Relaxed structures from a DFT study of the reaction SiHCl3* → SiCl3* + H* on Si-terminated tetragonal MoSi2(112) precovered with 14.5 F per nm²

They can include metastable forms and reference structures, such as a clean host or a free molecule. Learned potentials proposed many of the starting structures, and made any amorphous part.

A slab (F18Mo24Si60), relaxed in rev-vdW-DF2 with the first 48 atoms held:
102
Lattice="12.8556 0 0 -3.222 9.6417 0 0 0 25" pbc="T T F"
Si 3.178 3.18 6
Si 9.606 3.18 6
Si -0.039 6.394 6
Si 6.389 6.394 6
Si 3.172 9.608 6
Si 9.6 9.608 6
Si 5.609 2.397 6.673
Si 12.036 2.397 6.673
Si 2.392 5.611 6.673
Si 8.82 5.611 6.673
Si -0.825 8.825 6.673
Si 5.603 8.825 6.673
Mo 1.581 1.583 7.321
Mo 8.009 1.583 7.321
Mo 4.793 4.797 7.321
Mo 11.22 4.797 7.321
Mo 1.576 8.011 7.321
Mo 8.004 8.011 7.321
Si 3.982 0.769 7.968
Si 10.41 0.769 7.968
Si 0.765 3.983 7.968
Si 7.193 3.983 7.968
Si 3.977 7.197 7.968
Si 10.404 7.197 7.968
Si 3.196 3.199 8.641
Si 9.624 3.199 8.641
Si -0.02 6.413 8.641
Si 6.407 6.413 8.641
Si 3.191 9.627 8.641
Si 9.619 9.627 8.641
Mo 5.597 2.385 9.289
Mo 12.024 2.385 9.289
Mo 2.38 5.599 9.289
Mo 8.808 5.599 9.289
Mo -0.836 8.813 9.289
Mo 5.591 8.813 9.289
Si 1.57 1.571 9.937
Si 7.997 1.571 9.937
Si 4.781 4.785 9.937
Si 11.209 4.785 9.937
Si 1.564 7.999 9.937
Si 7.992 7.999 9.937
Si 4 0.787 10.609
Si 10.428 0.787 10.609
Si 0.784 4.001 10.609
Si 7.212 4.001 10.609
Si 3.995 7.215 10.609
Si 10.423 7.215 10.609
Mo 3.186 3.187 11.233
Mo 9.594 3.174 11.23
Mo -0.037 6.406 11.236
Mo 6.391 6.377 11.224
Mo 3.177 9.613 11.223
Mo 9.594 9.611 11.243
Si 5.558 2.364 11.89
Si 2.341 5.596 11.917
Si 5.626 8.707 11.855
Si 11.97 2.382 12.024
Si -0.865 8.793 12.037
Si 8.768 5.54 12.056
Si 7.979 1.611 12.442
Si 8.028 8 12.446
Si 1.597 1.612 12.477
Si -1.617 4.848 12.483
Si 4.802 4.789 12.464
Si 1.629 8.078 12.508
Mo 4.049 0.832 13.166
Mo 10.389 0.795 13.247
Mo 0.817 4.061 13.172
Mo 3.981 7.158 13.159
Mo 7.159 3.942 13.254
Mo 10.421 7.263 13.264
Si 2.831 2.852 14.122
Si 5.176 9.214 14.145
Si -0.445 5.989 14.318
Si 2.836 9.29 14.324
Si 8.81 9.024 14.426
Si 5.658 2.341 14.5
Si 8.807 2.521 14.546
Si 2.306 5.757 14.522
Si 5.528 5.786 14.547
F 0.849 7.036 14.945
F -0.074 2.998 15.008
F 9.461 6.13 15.042
F -0.009 9.511 15.025
Si 11.38 2.112 15.082
Si 8.056 5.243 15.119
Si -1.462 8.691 15.091
F 0.892 0.488 15.286
F 10.346 3.505 15.306
F 7.029 6.666 15.343
F 2.716 2.703 15.731
F -0.861 5.477 15.792
F 2.548 9.002 15.893
F 8.428 2.001 16.029
F 5.113 5.205 15.993
F 8.57 8.59 15.961
F 5.572 2.302 16.1
F 2.455 5.497 16.095
F 11.442 1.645 16.598
F 8.122 4.786 16.639
F -1.411 8.151 16.582
